Simulation summary

At the r²SCAN on r²SCAN+rVV10 geometries level, 2H-MoTe2 (P63/mmc) with C on 2.08% of the Te sites (5.4×10²⁰ cm⁻³) (bulk layered crystal, periodic array of neutral dopants, at the undoped r2SCAN+rVV10 lattice, no spin-orbit coupling) (remark: not checked against measurements) shows a shift on doping of the lowest level into which the valence band edge splits of -0.089 eV, a spectral weight of the lowest level into which the valence band edge splits of 84 %, a shift on doping of the second-lowest level into which the valence band edge splits of 0.645 eV and a spectral weight of the second-lowest level into which the valence band edge splits of 9 %.